Computed values

Crystal; Space group; System; Theory; Remark; Result
hexagonal BaMgAu; P6̄m2, hexagonal; substitutional La on the Ba site, substitution level 1/8; DFT (r2SCAN); doubtful; ΔE_sub 0.1 eV
ZrSe2; P63mc; sheet, 2 layers; r2SCAN+rVV10; -; cleavage energy 0.3 J/m²